Crystal & System & Theory & Remark & Result \\
\hline
InGaZnO4 in the amorphous state & Ga atom (bonded to 4 O; 3.56 Å from the defect) at an O vacancy holding one H (charge -1; as H on metal; the missing O was bonded to 3 In and 1 Ga; nearest metals In at 2.1 Å, In at 2.3 Å, Ga at 2.4 Å, In at 2.6 Å and Ga at 3.7 Å) & r2SCAN meta-GGA & such values missed their lab check; a learned potential made the glass; metals trap two of the electrons, and in HSE06 such forms are almost never as stable as charge +1 & quadrupole coupling C_Q of ⁷¹Ga 11.8 MHz; field-gradient asymmetry η 0.75 \\
the reaction BH3* → BH2* + H* on Ru(0001) precovered with 2.5 acac per nm² & 1.59 nm² cell, acac: acetylacetonate & rev-vdW-DF2 & - & B-H distance in the transition state (breaking bond) 2.21 Å; magnitude of the transition state's imaginary frequency (rigid slab) 291 cm-1; net Bader charge on the adsorbate in the transition state -0.36 e; zero-point correction to the forward barrier -0.09 eV \\
Si3N4 on the polar planes of Al0.25Ga0.75N & N atom (bonded to 3 Si at 1.68 to 1.71 Å; 3.6 Å into the amorphous Si3N4 from the interface at the N face (000-1) of Al0.25Ga0.75N) in a stack & HSE06 hybrid DFT & one small model of the interface & intrinsic-atomic-orbital (IAO) charge of N (ground state) -1.14 e \\
crystalline silicon (Fd-3m) with 7.7×10²⁰ cm⁻³ of antimony impurities occupying 1.56% of the lattice sites & periodically doped with neutral impurities, r2SCAN cell parameters from before doping, excluding SOC & HSE06 on r2SCAN geometries & this method missed its lab check & calculated change in the band gap on doping (between the host-like band edges) -0.037 eV \\